Calculated properties

- polar orthorhombic (Pca21) Hf0.5Zr0.5O2 with Ca on 3.12% of the cation sites and compensating vacancies on 1.56% of the O sites, clamped to the polar phase's (111) plane at +3% biaxial strain, in its own lowest orientation, one quasi-random Zr16Hf15CaO63 cell: LDA (remark: not checked against measurements) ΔE relative to the polar Pca2_1 film 0.0 meV per formula unit
- monoclinic ZrO2, space group P21/c, with Y on 6.25% and Ta on 6.25% of cation sites, clamped to the polar phase's (001) plane at -2% biaxial strain, in its own lowest orientation, one quasi-random Zr28Y2Ta2O64 cell: r2SCAN+rVV10 (remark: not checked against measurements) ΔE relative to the polar Pca2_1 film -20.1 meV per formula unit
- antipolar Pbca phase of HfO2 with 6.25% Ce substitution on the cation sublattice, clamped to the polar phase's (111) plane at +1% biaxial strain, in its own lowest orientation, one quasi-random Hf30Ce2O64 cell: LDA (remark: not checked against measurements) ΔE relative to the polar Pca2_1 film -12.3 meV per formula unit
- antipolar orthorhombic (Pbca) Hf0.5Zr0.5O2 with La on 6.25% of the cation sites and compensating vacancies on 1.56% of the O sites, clamped to the polar phase's (001) plane at -1% biaxial strain, in its own lowest orientation, one quasi-random Hf15Zr15La2O63 cell: LDA (remark: not checked against measurements) ΔE relative to the polar Pca2_1 film -13.7 meV per formula unit